First-principles data

LDA gives rock-salt CaO with 4 Mg for Ca in 16 formula units (one quasi-random cell, stress-free) (remark: not checked against measurements) an E − E(0.75 rock-salt CaO + 0.25 rock-salt MgO) of 138.1 meV per formula unit.